{"formula": "Ra2MgPuO6", "sg": "Fm-3m", "xc": "r2SCAN+U", "magnetization M [μB/atom]": 0.0}
{"formula": "Y4Mn7Ge6", "sg": "Im-3m", "xc": "DFT-r2SCAN", "mean Bader basin volume V_Bader of Y [Å3]": 15.3, "mean Bader basin volume V_Bader of Mn [Å3]": 15.5, "mean Bader basin volume V_Bader of Ge [Å3]": 23.4}
{"formula": "EuHAsO4", "sg": "P2/c", "xc": "DFT-r2SCAN", "mean net atomic charge of Eu from Bader analysis [e]": 1.69, "mean net atomic charge of H from Bader analysis [e]": 0.63, "mean net atomic charge of As from Bader analysis [e]": 2.78, "mean net atomic charge of O from Bader analysis [e]": -1.28}
{"formula": "SrZnAs2", "sg": "I4/mmm", "xc": "DFT-r2SCAN", "mean Bader basin volume V_Bader of Sr [Å3]": 19.1, "mean Bader basin volume V_Bader of Zn [Å3]": 14.1, "mean Bader basin volume V_Bader of As [Å3]": 29.1}
{"formula": "alluaudite Na2MnFe2(PO4)3", "xc": "r2SCAN+U shifted to the HSE06 gap", "index of refraction at 24° to the b-axis for a wavelength of 589 nm": 1.45, "refractive index at 32° from [001] at a wavelength of 589 nm": 1.48, "RI at 589 nm (vibration direction 44° from a)": 1.76}
{"formula": "TiFePt2", "sg": "I4/mmm", "xc": "DFT-r2SCAN", "Js [T]": 0.54, "spin polarization at the Fermi level [%]": -19}
{"formula": "Fe2SnBr8", "sg": "C2/m", "xc": "r2SCAN+U+rVV10", "volume [Å^3/atom]": 33}
{"formula": "Ba2CeBe2P4", "sg": "C2/m", "xc": "r2SCAN+SOC", "valence-band spin splitting [meV]": 0.00, "α (VB spin splitting) [eV Å]": 0.00, "spin-splitting energy ΔE (CB) [meV]": 0.00, "spin-splitting parameter α of the conduction band [eV Å]": 0.00}
{"formula": "Rb2Rh3S4", "sg": "Fmmm", "xc": "DFT-r2SCAN", "E_form [eV atom⁻¹]": -0.8}
{"formula": "Nb14WGe", "sg": "Cmmm", "xc": "DFT-r2SCAN", "volume [Å^3/atom]": 18}
{"formula": "Cs2Al2Si3O10", "sg": "Fdd2", "xc": "DFT-r2SCAN", "mean Bader basin volume V_Bader of Cs [Å3]": 37.2, "mean Bader basin volume V_Bader of Al [Å3]": 3.5, "mean Bader basin volume V_Bader of Si [Å3]": 2.7, "mean Bader basin volume V_Bader of O [Å3]": 18.2}
{"formula": "barium nitridoborate", "sg": "Immm", "xc": "DFT-HSE06", "calculated band gap Eg [eV]": 2.5}
{"formula": "Al(OH)2I·2H2O", "sg": "C2/c", "xc": "r2SCAN+rVV10", "shortest O–H bond length [Å]": 0.96, "shortest Al–O bond length [Å]": 1.85, "shortest H–I bond length [Å]": 2.49}
{"formula": "CaAg2BiSb", "sg": "P4/nmm", "xc": "r2SCAN+rVV10", "n(Ag 4d) per atom summed over filled states": 9.8, "occupied Ag 4d band centre relative to EF [eV]": -5.25, "n(Bi 6s) per atom summed over filled states": 1.9, "occupied Bi 6s band centre relative to EF [eV]": -11.07, "n(Bi 6p) per atom summed over filled states": 3.6, "occupied Bi 6p band centre relative to EF [eV]": -3.15}
{"formula": "HfZrBiSb", "sg": "P-3m1", "xc": "r2SCAN+rVV10", "electric field gradient (EFG) Vzz at hafnium nuclei [×10²¹ V/m²]": -7.82, "Hf quadrupolar asymmetry parameter ηQ": 0.00, "unsigned quadrupole coupling constant (QCC) of Hf [MHz]": 637, "maximum hafnium nuclear quadrupole resonance (NQR) frequency [MHz]": 137, "electric field gradient (EFG) Vzz at zirconium nuclei [×10²¹ V/m²]": -2.84, "Zr quadrupolar asymmetry parameter ηQ": 0.00}
{"formula": "La2Zn12Al5", "sg": "R-3m", "xc": "DFT-r2SCAN", "La 5d PDOS at EF (states/eV/La atom)": 0.65, "La 4f PDOS at EF (states/eV/La atom)": 0.18, "Zn 3d PDOS at EF (states/eV/Zn atom)": 0.011, "Al 3p PDOS at EF (states/eV/Al atom)": 0.23}
{"formula": "LaCu3Ga2", "sg": "P6_3/mmc", "xc": "DFT-r2SCAN", "small-sphere absorption in water over the 400–700 nm range [μm²/μm³]": 21, "small-sphere absorption in water over the 700–1350 nm range [μm²/μm³]": 5.9}
{"formula": "NaRuP2O7", "sg": "C2", "xc": "r2SCAN shifted to the HSE06 gap", "RI at 589 nm (vibration direction 19° from a)": 1.89, "refractive index nb at 589 nm": 1.94, "refractive index at 30° from [001] at a wavelength of 589 nm": 1.98}
{"formula": "K2AgCeCl8", "sg": "P-1", "xc": "r2SCAN+rVV10", "mean net atomic charge of K from Bader analysis [e]": 0.87, "mean net atomic charge of Ag from Bader analysis [e]": 0.86, "mean net atomic charge of Ce from Bader analysis [e]": 2.20, "mean net atomic charge of Cl from Bader analysis [e]": -0.60}
{"formula": "Mn2NiCuSb2", "sg": "R3m", "xc": "DFT-r2SCAN", "n(Sb 5s) per atom summed over filled states": 1.7, "occupied Sb 5s band centre relative to EF [eV]": -10.29, "n(Sb 5p) per atom summed over filled states": 4.0, "occupied Sb 5p band centre relative to EF [eV]": -3.95}
{"formula": "CaAu2Si", "sg": "Cmcm", "xc": "DFT-r2SCAN", "mean Bader basin volume V_Bader of Ca [Å3]": 13.1, "mean Bader basin volume V_Bader of Au [Å3]": 24.6, "mean Bader basin volume V_Bader of Si [Å3]": 15.1}
{"formula": "Mg3CuSn", "sg": "Pmma", "xc": "DFT-r2SCAN", "E_form [eV atom⁻¹]": 0.0}
{"formula": "Ba2GeS4", "sg": "P2_1/m", "xc": "r2SCAN+rVV10", "n(Ba 5p) per atom summed over filled states": 6.0, "band center ε_5p − E_VBM of occupied Ba states [eV]": -11.99, "n(Ge 4s) per atom summed over filled states": 1.2, "band center ε_4s − E_VBM of occupied Ge states [eV]": -9.92, "n(Ge 4p) per atom summed over filled states": 2.3, "n(S 3p) per atom summed over filled states": 5.0}
{"formula": "BaInSi", "sg": "P63/mmc", "xc": "DFT-r2SCAN", "electronic density of states at the Fermi level N(EF) [per eV per atom]": 0.48}